Calculated properties

compound & case & theory & remark & Ru 3d5/2 binding energy shift relative to the substrate peak [eV] \\
\hline
bare RuAl (110) substrate & surface Ru atom (bonded to 6 Al and 4 Ru, and to Si and Cl of the adsorbate; 0.2 Å above the adsorbate-free surface's top heavy atom) beside reacted SiMe3Cl (split into C2H6Si (on Ru), CH3 (on Ru) and Cl (on Al and Ru)), coverage 1.00 per nm² & PBEsol ΔSCF on r²SCAN+rVV10 geometries & its lab check passed, but had no case like this; other products may be lower & 0.26 \\